{"compound": "CaTiO₃", "space_group": "R3̄", "method": "PBEsol", "calculated Eg^dir [eV]": 3.644, "experimental value": "CaTiO3 (orthorhombic perovskite, Pnma): smallest direct gap 3.5 eV (Gamma-Gamma, approximate)"}
{"compound": "HfZr₃O₈", "space_group": "I4̄2m", "system": "-2.4% biaxial strain in the (001) plane", "method": "PBE", "calculated Eg^dir [eV]": 4.396}
{"compound": "ZnHgSSe", "space_group": "R3m", "method": "HSE06", "calculated Eg^dir [eV]": 1.275}
{"compound": "cubic perovskite CsCdF₃", "space_group": "Pm3̄m", "system": "+2% uniaxial strain along [110], other dimensions held", "method": "PBE0@PBE", "calculated Eg^dir [eV]": 7.354}
{"compound": "SrHCl", "space_group": "P6₃/mmc", "method": "RPBE", "calculated Eg^dir [eV]": 4.205}
{"compound": "InGa5P6", "space_group": "Cm", "system": "-1.5% biaxial strain in the (001) plane", "method": "PBE0@PBE", "calculated Eg^dir [eV]": 2.676}
{"compound": "PbTiO3", "space_group": "R3m", "method": "PBE+U", "calculated Eg^dir [eV]": 2.428}
{"compound": "Al2AsBi", "space_group": "P3m1", "method": "HSE06", "remark": "doubtful: the step to a band edge, which was taken from another method's bands, may not hold here", "calculated Eg^dir [eV]": 0.248}
{"compound": "zinc-blende CdS", "space_group": "F4̄3m", "method": "PBE0", "calculated Eg^dir [eV]": 2.611, "experimental value": "band gap 2.42 eV (sphalerite, 298 K)"}
{"compound": "SrZrO3", "space_group": "R3m", "method": "PBEsol", "calculated Eg^dir [eV]": 3.804}
{"compound": "HfSSe", "space_group": "P3̄m1", "method": "GW (G0W0@PBE)", "calculated Eg^dir [eV]": 1.847}
{"compound": "Ba₂OBr₂", "space_group": "Ibam", "system": "on the lattice of Ba2OI2", "method": "r2SCAN", "calculated Eg^dir [eV]": 3.731}